Calculated properties

Task: estimate the HSE06-D3//r2SCAN+rVV10 result for AlMe2Cl adsorbed on α-quartz SiO2(0001) with 9.7 F per nm² (coverage 0.70 per nm², reacted: split into AlCH3FCl (with F from the surface, on F) and CH3 (on Si), 1 Al-C bond opened) (remark: not checked against measurements; counts from the monomer, though the vapour can be largely dimers; other products may be lower).
Answer: reactive chemisorption energy, gas-phase reference (negative = exothermic) -1.31 eV

Q: What does r2SCAN+rVV10 give for H2S on hydroxylated wz-ZnO(0001) with 5.6 nm⁻² bridging OH (coverage 0.92 per nm², reacted: split into SH (on Zn) and H (on O), 1 S-H bond opened) (remark: not checked against measurements; the slab has an unscreened polarization field; other products may be lower)?
A: The reactive chemisorption energy, gas-phase reference (negative = exothermic) is -1.94 eV.

Q: What does rev-vdW-DF2//r2SCAN+rVV10 give for MeSH adsorbed on bare Si(100), with buckled dimers (p(2×2)) (coverage 0.85 per nm², reacted: split into CH3S (on Si) and H (on Si), 1 S-H bond opened) (remark: the same calculation in r2SCAN+rVV10 missed its lab check; other products may be lower)?
A: The reactive chemisorption energy, gas-phase reference (negative = exothermic) is -2.54 eV.

Task: estimate the rev-vdW-DF2//r2SCAN+rVV10 result for SiH3(NMe2) adsorbed on bare monoclinic HfO2(001) (coverage 0.95 per nm², reacted: split into SiC2H8N (on Hf and O) and H (on Hf), 1 Si-H bond opened) (remark: not checked against measurements; the surface is metastable, as it has a lower form; other products may be lower).
Answer: reactive chemisorption energy, gas-phase reference (negative = exothermic) -2.50 eV

Task: estimate the rev-vdW-DF2//r2SCAN+rVV10 result for SiH2(NEt2)2 adsorbed on amorphous InGaZnO4 with 6.9 OH per nm² (coverage 0.43 per nm², reacted: SiC8H23N2 (with H from the surface, on Ga and O)) (remark: not checked against measurements; one small patch, and a learned potential made the glass; the surface is metastable, as it has a lower form; other products may be lower).
Answer: reactive chemisorption energy, gas-phase reference (negative = exothermic) -1.93 eV

Q: What does RPBE-D3//r2SCAN+rVV10 give for AlMe3 adsorbed on amorphous Al2O3 with 7.2 OH per nm² (coverage 0.90 per nm², reacted: split into AlC2H6 (on O) and CH3 (on Al), 1 Al-C bond opened) (remark: not checked against measurements; one small patch, and a learned potential made the glass; counts from the monomer, though the vapour can be largely dimers; the surface is metastable, as it has a lower form; other products may be lower)?
A: The reactive chemisorption energy, gas-phase reference (negative = exothermic) is -1.66 eV.

Q: What does HSE06-D3//r2SCAN+rVV10 give for ZnEt2 adsorbed on chlorinated rutile TiO2(110), with 2.6 terminal Cl and 2.6 bridging Cl per nm² (coverage 0.87 per nm², reacted: split into Zn (on Cl and O) and C4H10 (unbound), 2 Zn-C bonds opened and 1 C-C bond formed) (remark: not checked against measurements; electrons probably enter the slab's conduction band, so it's sensitive to the cell and method; depends on the slab's thickness; other products may be lower)?
A: The reactive chemisorption energy, gas-phase reference (negative = exothermic) is -2.73 eV.

Q: What does r2SCAN+rVV10 give for HF on hydroxylated h-La2O3(0001) (10.0 OH/nm²) (coverage 0.83 per nm², reacted: split into F (on La) and H (on O), 1 F-H bond opened) (remark: not checked against measurements; one of several forms of this termination; the surface is metastable, as it has a lower form; other products may be lower)?
A: The reactive chemisorption energy, gas-phase reference (negative = exothermic) is -1.75 eV.

Q: What does r2SCAN+rVV10 give for SiBr4 adsorbed on bare Mo(110) (coverage 0.89 per nm², reacted: split into SiBr (on Mo) and 3 × Br (on Mo), 3 Br-Si bonds opened) (remark: this method missed its lab check)?
A: The reactive chemisorption energy, gas-phase reference (negative = exothermic) is -7.27 eV.

Q: What does vdW-DF2 give for CdMe2 adsorbed on bare Cu(111) (coverage 1.14 per nm², reacted: split into CdCH3 (on Cu) and CH3 (on Cu), 1 Cd-C bond opened) (remark: the same calculation in r2SCAN+rVV10 missed its lab check; other products may be lower)?
A: The reactive chemisorption energy, gas-phase reference (negative = exothermic) is -0.64 eV.

Task: estimate the RPBE-D3//r2SCAN+rVV10 result for Hf(OMe)4 adsorbed on Si0.5Ge0.5(100)-(2×1), with one H on each dimer atom (coverage 0.82 per nm², reacted: its Hf on 1 Ge, 1 of its O on 1 Si, inserted into a surface bond, and in the surface 1 Ge-Si bond opened) (remark: not checked against measurements; one random arrangement of the alloy; counts from the monomer, though the vapour can be largely dimers; other products may be lower).
Answer: reactive chemisorption energy, gas-phase reference (negative = exothermic) -0.42 eV

Task: estimate the r2SCAN+rVV10 result for B2H6 on the clean Ti-terminated TiN(111) surface (coverage 1.08 per nm², reacted: split into 2 × BH2 (on Ti) and 2 × H (on Ti), 4 B-H bonds opened) (remark: this method missed its lab check; may include a change of the slab's magnetic state; the slab's magnetism is unchecked; the slab's magnetism is probably much exaggerated).
Answer: reactive chemisorption energy, gas-phase reference (negative = exothermic) -5.63 eV

Task: estimate the RPBE-D3//r2SCAN+rVV10 result for CF3COOH on hydroxylated monoclinic ZrO2(-111) with 4.5 bridging OH per nm² (coverage 0.75 per nm², reacted: split into C2O2F3 (on Zr) and H (on O), 1 O-H bond opened) (remark: not checked against measurements; other products may be lower).
Answer: reactive chemisorption energy, gas-phase reference (negative = exothermic) -1.64 eV

Task: estimate the RPBE-D3//r2SCAN+rVV10 result for SiMeCl3 adsorbed on bare Ge(100), with buckled dimers (p(2×2)) (coverage 0.78 per nm², reacted: split into SiCH3Cl2 (on Ge) and Cl (on Ge), 1 Si-Cl bond opened) (remark: the same calculation in r2SCAN+rVV10 missed its lab check; other products may be lower).
Answer: reactive chemisorption energy, gas-phase reference (negative = exothermic) -1.39 eV

Task: estimate the rev-vdW-DF2//r2SCAN+rVV10 result for H2S adsorbate on a hydroxylated Y2O3(111) surface (bixbyite structure) with a bridging OH coverage of 3.1 per nm² (coverage 0.52 per nm², reacted: split into SH (on Y) and H (on O), 1 S-H bond opened) (remark: not checked against measurements; other products may be lower).
Answer: reactive chemisorption energy, gas-phase reference (negative = exothermic) -1.78 eV

Task: estimate the r2SCAN+rVV10 result for O3 adsorbed at the bare (100) face of cubic TaN, distorted (coverage 0.65 per nm², reacted: split into 3 × O (on Ta), 2 O-O bonds opened) (remark: this method missed its lab check; the thin slab distorts; the surface is metastable, as it has a lower form; other products may be lower).
Answer: reactive chemisorption energy, gas-phase reference (negative = exothermic) -15.47 eV

Task: estimate the r2SCAN+rVV10 result for Ga(CH3)3 on the clean Ti (0001) face (coverage 0.84 per nm², reacted: split into GaC2H5 (on Ti), CH3 (on Ti) and H (on Ti), 1 Ga-C and 1 C-H bonds opened) (remark: this method missed its lab check; the slab's magnetism is unchecked; the slab's magnetism is probably much exaggerated; other products may be lower).
Answer: reactive chemisorption energy, gas-phase reference (negative = exothermic) -4.09 eV

Q: What does r2SCAN+rVV10 give for amorphous Si3N4 with 4.3 NH2 and 4.3 NH per nm², with adsorbed HBr (coverage 0.86 per nm², reacted: split into Br (unbound) and H (on N), 1 Br-H bond opened) (remark: not checked against measurements; one small patch, and a learned potential made the glass; the surface is metastable, as it has a lower form; other products may be lower)?
A: The reactive chemisorption energy, gas-phase reference (negative = exothermic) is -1.56 eV.

Task: estimate the r2SCAN+rVV10 result for acetic acid adsorbed on hydroxylated bixbyite In2O3(111), with 3.4 bridging OH per nm² (coverage 0.56 per nm², reacted: split into C2H3O2 (on In) and H (on O), 1 O-H bond opened) (remark: not checked against measurements; other products may be lower).
Answer: reactive chemisorption energy, gas-phase reference (negative = exothermic) -1.94 eV

Q: What does rev-vdW-DF2//r2SCAN+rVV10 give for the NF3/AlN(10-10) adsorption system with a bare substrate (coverage 1.08 per nm², reacted: split into N (on N) and 3 × F (on Al), 3 F-N bonds opened) (remark: not checked against measurements; other products may be lower)?
A: The reactive chemisorption energy, gas-phase reference (negative = exothermic) is -10.17 eV.

Q: What does r2SCAN+rVV10 give for AlMe2(OiPr) adsorbed on bare Co(0001) (coverage 0.68 per nm², reacted: split into AlC4H10O (on Co) and CH3 (on Co), 1 Al-C bond opened) (remark: this method missed its lab check; counts from the monomer, though the vapour can be largely dimers; other products may be lower)?
A: The reactive chemisorption energy, gas-phase reference (negative = exothermic) is -2.37 eV.

Q: What does r2SCAN+rVV10 give for the H2O2/NiAl(110) adsorption system with a bare substrate (coverage 1.08 per nm², reacted: split into 2 × OH (on Al and Ni), 1 O-O bond opened) (remark: this method missed its lab check; other products may be lower)?
A: The reactive chemisorption energy, gas-phase reference (negative = exothermic) is -5.37 eV.

Q: What does rev-vdW-DF2 give for InMe3 adsorbed on bare Ru(0001) (coverage 0.99 per nm², reacted: split into InCH3 (on Ru) and 2 × CH3 (on Ru), 2 In-C bonds opened) (remark: the same calculation in r2SCAN+rVV10 missed its lab check)?
A: The reactive chemisorption energy, gas-phase reference (negative = exothermic) is -3.86 eV.

Task: estimate the rev-vdW-DF2//r2SCAN+rVV10 result for the Cl2/GaN(10-10) adsorption system with a bare substrate (coverage 1.01 per nm², reacted: split into Cl (on N) and Cl (on Ga), 1 Cl-Cl bond opened) (remark: not checked against measurements; other products may be lower).
Answer: reactive chemisorption energy, gas-phase reference (negative = exothermic) -2.93 eV